When the reaction H(g) + Cl* → HCl(g) (abstraction by a radical) at a surface Si atom on Cl/Si(001)-(2×1) (slab model with a 2.36 nm² lateral cell) is calculated with r2SCAN+rVV10, the zero-point correction to Ea from the adsorbed state is -0.01 eV, the ZPE correction to the apparent activation barrier, measured from the separated reactants is 0.02 eV, the change in the pre-reaction adsorption energy on including ZPE is 0.03 eV and the ΔE_ZPE of the overall reaction, from separated reactants to separated products is 0.14 eV.
When the etch step (*O)2Si(OH)2 + H2O(g) → (*O)Si(OH)3 + *OH (H2O breaking the Si-O back bond; once the site has reacted with 1 H2O) on α-cristobalite SiO2(101) with 4.9 single silanols per nm² (1.63 nm² cell) is calculated with r2SCAN+rVV10, the ZPE(TS) − ZPE(adsorbed reactant) is -0.07 eV, the change in zero-point energy from the separated reactants to the transition state is 0.04 eV, the ZPE(adsorbed reactant state) − ZPE(separated reactants) is 0.11 eV and the change in zero-point energy from the separated reactants to the product is 0.11 eV.
When the reaction SiH2Cl2(g) → SiHCl2* + H* (dissociative adsorption) at the two atoms of one dimer (bare Si and bare Si) on bare Si(001)-2×1 surface with one Ge atom occupying the closest equivalent top-layer position that has no bond to the site (slab model with a 2.36 nm² lateral cell) is calculated with r2SCAN+rVV10, the zero-point correction to Ea from the adsorbed state is -0.02 eV, the ZPE correction to the apparent activation barrier, measured from the separated reactants is -0.01 eV, the change in the pre-reaction adsorption energy on including ZPE is 0.01 eV and the zero-point vibrational energy (ZPVE) correction to the reaction energy of the product relative to the separated reactants is 0.02 eV.